Calculated properties

PbGeCO (space group R3m, no. 160)
functional: LAK
DOS within ~0.2 eV of E$_{F}$: 0.066 states/eV per atom

HfPbH$_{6}$ (space group R$\bar{3}$m, no. 166)
functional: DFT-PBEsol
DOS within ~0.2 eV of E$_{F}$: 0.141 states/eV per atom

CuInRb$_{2}$Cl$_{6}$ (space group Fm$\bar{3}$m, no. 225), -2.4% biaxial strain in the (001) plane
functional: DFT-PBEsol
DOS within ~0.2 eV of E$_{F}$: 0.086 states/eV per atom
energy relative to the unstrained structure: 4.869 meV/atom
average in-plane stress (tensile positive): -1.490 GPa

Ta3C2 (space group P63/mmc)
functional: RPBE
remark: doubtful: the k-mesh, or the interpolation on it, may be too coarse
DOS within ~0.2 eV of E$_{F}$: 0.573 states/eV per atom

VMoCo$_{2}$P$_{4}$ (space group P$\bar{6}$m2, no. 187)
functional: DFT (LDA)
DOS within ~0.2 eV of E$_{F}$: 0.438 states/eV per atom

NiNbSi (space group F$\bar{4}$3m, no. 216), on the lattice of MoNiSi
functional: DFT (LDA)
DOS within ~0.2 eV of E$_{F}$: 0.859 states/eV per atom
mean carrier speed at the Fermi energy: 3.347 10⁵ m/s
maximum spin magnetic moment on a single atom: 0.000 Bohr magnetons

TiW (space group Imma, no. 74)
functional: DFT-r2SCAN
DOS within ~0.2 eV of E$_{F}$: 1.099 states/eV per atom
mean carrier speed at the Fermi energy: 3.502 10⁵ m/s

Ni$_{2}$RuFe (space group Fm$\bar{3}$m, no. 225)
functional: DFT (LDA)
remark: not the ground state; doubtful
DOS within ~0.2 eV of E$_{F}$: 1.512 states/eV per atom
mean carrier speed at the Fermi energy: 2.172 10⁵ m/s
spin polarisation near the Fermi level: -10.05 %
maximum spin magnetic moment on a single atom: 1.913 Bohr magnetons

WNbO$_{4}$ (space group Cmmm, no. 65), +2.4% biaxial strain in the (001) plane
functional: DFT (LDA)
DOS within ~0.2 eV of E$_{F}$: 0.490 states/eV per atom

magnesium plumbide (space group P$\bar{3}$m1, no. 164)
functional: DFT-PBEsol
DOS within ~0.2 eV of E$_{F}$: 0.344 states/eV per atom

Sn$_{2}$VS$_{6}$, two-dimensional crystal
functional: DFT-r2SCAN
DOS within ~0.2 eV of E$_{F}$: 0.103 states/eV per atom
spin polarisation near the Fermi level: 97.53 %
maximum spin magnetic moment on a single atom: 1.095 Bohr magnetons

VSiC$_{2}$ (space group P6$_{3}$mc, no. 186), -0.75% uniaxial strain along [1-100]
functional: DFT-PBEsol
DOS within ~0.2 eV of E$_{F}$: 0.496 states/eV per atom
energy relative to the unstrained structure: 0.644 meV/atom
σ (uniaxial, tension positive): -2.516 GPa

Cu$_{2}$AgCo (space group P2, no. 3)
functional: DFT-PBE
DOS within ~0.2 eV of E$_{F}$: 0.829 states/eV per atom
spin polarisation near the Fermi level: -63.63 %
maximum spin magnetic moment on a single atom: 1.741 Bohr magnetons

PdRu (space group P4/mmm, no. 123)
functional: PW91
DOS within ~0.2 eV of E$_{F}$: 1.556 states/eV per atom
mean carrier speed at the Fermi energy: 3.898 10⁵ m/s

Ru2PtNi (space group P3m1), -1.5% biaxial strain in the (0001) plane
functional: SCAN
remark: doubtful: the average over energy may be far from the value at the Fermi level itself, and can even change the other way
DOS within ~0.2 eV of E$_{F}$: 1.179 states/eV per atom

Zn$_{3}$CTe (space group Pmmm, no. 47), at 4 GPa
functional: r2SCAN+D3(BJ)
DOS within ~0.2 eV of E$_{F}$: 0.197 states/eV per atom